First-principles data

crystal  symmetry  theory  remark  top zone-centre optical mode [cm-1]
Mg2SCl2  P-3m1, #164  r2SCAN+D3(BJ)  without LO-TO splitting  393
In4N3P  Cm, #8  PET-OMAD-S (machine-learned potential)  without LO-TO splitting  508
W3Te5S  Cm, #8  r2SCAN+rVV10  without LO-TO splitting  363
NbNiAl2  Pmmn, #59  PBEsol  without LO-TO splitting  423